Computed values

Crystal & Space group & Theory & Result \\
\hline
Ni$_{2}$GaSi & Fm$\bar{3}$m & DFT (r2SCAN) & density 7.86 g/cm³; cohesive energy 4.53 eV/atom; states at Fermi level 0.293 per eV per atom \\
Cd$_{3}$BeO$_{4}$ & Pnma & DFT (r2SCAN) & density 6.40 g/cm³; energy above competing phases 127 meV/atom; cohesive energy 3.86 eV/atom \\
AgSb$_{2}$O$_{6}$ & C2/c & DFT (r2SCAN) & density 6.41 g/cm³; energy above competing phases 22 meV/atom; cohesive energy 3.96 eV/atom \\
Pt$_{19}$Ag$_{6}$Au$_{5}$B$_{4}$ & P31m & DFT (r2SCAN) & density 17.45 g/cm³; energy above competing phases 37 meV/atom; cohesive energy 5.04 eV/atom; states at Fermi level 0.37 per eV per atom \\
NaCa13Cm(O2)15 & I4 & DFT (r2SCAN) & density 3.80 g/cm³; energy above competing phases 76 meV/atom; cohesive energy 4.66 eV/atom \\
Ag$_{16}$In$_{15}$CmSe$_{16}$S$_{16}$ & P2 & r²SCAN+rVV10 & density 5.47 g/cm³; energy above competing phases 27 meV/atom; cohesive energy 3.48 eV/atom \\
Mg$_{2}$TiO$_{2}$N & I4/mmm & r²SCAN+rVV10 & density 4.21 g/cm³; energy above competing phases 144 meV/atom; cohesive energy 5.73 eV/atom; states at Fermi level 0.19 per eV per atom \\
Cd$_{2}$Zn$_{2}$PSeSBr & Pc & DFT (r2SCAN) & density 4.80 g/cm³; energy above competing phases 35 meV/atom; cohesive energy 2.59 eV/atom \\